When the (001) surface of Ru2CoAl2 intermetallic (space group I4/mmm) (7.0 Å slab) is calculated with PBEsol (remark: doubtful), the magnetocrystalline anisotropy (positive for an easy axis) is 0.089 meV/atom and the magnetocrystalline anisotropy per area of the film (positive for an easy axis) is 0.762 mJ/m².

We ran optB86b-vdW on BaAl2S2Se2 (space group Cccm) and found that its calculated widest gap near the Fermi level is 3.255 eV and its calculated gap between filled and empty levels is 3.255 eV.

We ran BEEF-vdW on a Zn atom occupying a Sb lattice site in a sheet of SbBO3 (sublattice concentration 1/6) (remark: doubtful) and found that its work function is 6.37 eV.

When neutral antisite N on the C sublattice in Ta4CN (space group C2/m) (36-atom cell, chemical potentials of the pure elements) is calculated with HSE06 (remark: doubtful: it includes the strain energy of another functional's geometry), the formation energy is -0.27 eV.